Simulation summary

1. amorphous InGaZnO4 of low density (4.75 g/cm³), O atom (bonded to 1 Ga and 2 Zn; 3.12 Å from the defect) at an O vacancy holding one H (charge +1; as H on metal; the missing O was bonded to 1 In, 1 Ga and 1 Zn; nearest metals Zn at 1.8 Å, Ga at 2.2 Å, In at 2.2 Å, Ga at 3.2 Å and Zn at 3.7 Å): r²SCAN (remark: not checked against measurements; a learned potential made the glass; without the cell's charged background, about 0.2 eV higher per unit of positive charge; with the core hole its sign may differ) initial-state O 1s core-level binding energy shift relative to the O average in the defect-free film 0.10 eV, initial-state O 1s core-level shift (CLS) from the same atom's binding energy in the pristine structure 0.28 eV